Simulation summary

A neutral Ag vacancy (13-fold site) in Ag2Sn (P-62m) (27-atom cell, Sn-rich) was studied in r²SCAN, where its E_form equals 0.13 eV.